First-principles data

compound	space group	case	experiment	functional	remark	result
AgIO<sub>3</sub>	P6<sub>3</sub>	-	-	PBE+D3(BJ)	-	mean electron effective mass 1.21 m_e
LiAlSi	P4/nmm	neutral Li-on-Al antisite, 24-atom cell, from the pure elements	-	SevenNet-l3i5 (machine-learned potential)	-	formation energy -0.24 eV
perovskite LaO<sub>3</sub>Sc	-	point defect Bi<sub>La</sub>, substitution level 1/8	-	PET-OMAD-S (machine-learned potential)	-	substitution energy 3.84 eV
PbSe<sub>2</sub>Sn(11-20)	R-3m	film 8.5 angstroms in thickness	-	HSEsol	-	ionization energy 4.91 eV
ordered Pt<sub>2</sub>Si<sub>0.25</sub>Ge<sub>0.75</sub>	P4/mmm	-	-	PET-OMAD-S (machine-learned potential)	-	bulk modulus 196 GPa
AlBN<sub>2</sub>(100)	Pmn2<sub>1</sub>	film 7.1 angstroms in thickness	-	PBE0@PBE	-	calculated smallest direct gap 4.834 eV
Bi<sub>3</sub>SbTe<sub>6</sub>	Cm	atomically thin sheet, 1 layer thick	-	PBE+D3(BJ)	-	formation energy -0.11 eV/atom
NiAs-type CrTe	-	-	saturation moment per atom 1.23 μB (NiAs type)	hybrid DFT (HSE06)	-	net magnetic moment 1.99 μB/atom
GeN<sub>4</sub>O<sub>2</sub>Si<sub>3</sub>	P1	-	-	SevenNet-0 (machine-learned potential)	-	shear modulus (Hill average) 78.46 GPa; Young's modulus (Hill average) 192.4 GPa; energy of mixing from Si2N2O and Ge2N2O in the Cmc21 structure 1.768 meV/atom; Poisson's ratio (Hill average) 0.226; longitudinal speed of sound in a polycrystal 8.298 km/s; transverse speed of sound in a polycrystal 4.939 km/s
Nb3B2	P4/mbm	-	-	DFT-LDA	doubtful: it includes the strain energy of another functional's geometry	formation energy -0.68 eV/atom
CoIrSi<sub>2</sub>	P2<sub>1</sub>	-	-	MACE-MPA-0+D3(BJ) (machine-learned potential)	-	lowest optical phonon at the zone centre (negative if imaginary) 109.2 cm⁻¹
NbP<sub>3</sub>Ta<sub>2</sub>(10-10)	P-62m	film 9.9 angstroms in thickness	-	DFT (PBEsol)	-	work function 4.23 eV
InS	P6<sub>3</sub>/mmc	atomically thin sheet, 2-layer	bulk InS (β, orthorhombic): smallest direct gap 2.58 eV	HSE06@PBE	-	calculated smallest direct gap 2.129 eV
K<sub>3</sub>Sb	P6<sub>3</sub>/mmc	-	formation enthalpy -188 kJ/mol (hexagonal DO18, 298 K)	DFT (PBEsol)	-	formation energy -0.41 eV/atom
S<sub>4</sub>SnTi	P-3m1	point defect Bi<sub>S</sub> (next to 3 Ti), biaxial ε<sub>∥</sub> = -1.2% on (0001), doping level 1/16	-	r2SCAN+rVV10	doubtful	net spin moment of the cell 0.000 μB; largest spin moment on one atom 0.000 μB
CHfNNb(11-20)	R3m	film 4.8 angstroms in thickness	-	DFT (PBE)	-	density of states within about 0.2 eV of the Fermi level 0.473 states/eV per atom
ordered Mg<sub>0.5</sub>Cd<sub>0.5</sub>F<sub>2</sub>	Cmmm	-	-	DFT (PBEsol)	-	lattice constant a 6.963 Å; lattice constant b 6.969 Å; lattice constant c 3.241 Å; density 4.492 g/cm³; mean distance to the nearest neighbour 2.035 Å; shortest distance between two atoms 1.966 Å
TlAlPAs	P3m1	-	-	DFT (r2SCAN)	doubtful: it includes the strain energy of another functional's geometry	formation energy -0.24 eV/atom
AsNbPTa(010)	Imm2	film 5.1 angstroms in thickness	-	rev-vdW-DF2	doubtful: it includes the strain energy of another functional's geometry	surface energy 2.81 J/m2
BeGaTa<sub>3</sub>	Cmmm	-	-	DFT (PBE)	-	density of states within about 0.4 eV of the Fermi level 0.515 states/eV per atom
Au2In3Sn	R3m	As substituting for Sn, 1 in 4	-	DFT (PBE)	-	density of states within about 0.4 eV of the Fermi level 0.354 states/eV per atom
C<sub>2</sub>GeSi<sub>2</sub>Sn	P3m1	-	-	DFT (r2SCAN)	-	density of states within about 0.4 eV of the Fermi level 0.088 states/eV per atom
GeSb2Se4	R-3m	(11-20) surface, 7.7 Å film	-	DFT (r2SCAN)	-	electron affinity 4.14 eV
MoN	P63/mmc	(11-20) surface, 7.1 Å film	-	PET-OMat-S (machine-learned potential)	-	surface energy 2.08 J/m2
HoSb<sub>2</sub>Sc(11-20)	R-3m	film 4.2 angstroms in thickness	-	DFT (PBEsol)	-	surface energy 0.80 J/m2
NbS<sub>3</sub>SeTe<sub>4</sub>W<sub>3</sub>	Pm	-	-	PBE+D3(BJ)	doubtful	density of states within about 0.4 eV of the Fermi level 0.302 states/eV per atom
S<sub>2</sub>W	-	atomically thin sheet	-	DFT (r2SCAN)	-	lattice constant a 3.182 Å; height between the outermost atoms 3.120 Å
WMo3Te8	Pm	-	-	DFT-LDA	-	density of states within about 0.4 eV of the Fermi level 0.356 states/eV per atom
Ge<sub>2</sub>Pb<sub>2</sub>SSe<sub>2</sub>Te<sub>3</sub>	Cm	-	-	PET-MAD-S 1.6 (machine-learned potential)	doubtful: it relaxed to a cell whose proportions differ from the given one's by over 8%	volume 29.6 Å³/atom
TiW	P2<sub>1</sub>/m	point defect N<sub>i</sub> (q = 0), supercell of 32 atoms	-	DFT (r2SCAN)	-	density of states within about 0.4 eV of the Fermi level 1.020 states/eV per atom
MoS<sub>2</sub>Se<sub>2</sub>W	Pm	atomically thin sheet, 1 layer thick	-	HSE06@PBE	-	ionization energy 5.62 eV
Ca<sub>3</sub>O<sub>4</sub>Zn	P-43m	-	-	vdW-DF2	-	mean electron effective mass 0.36 m_e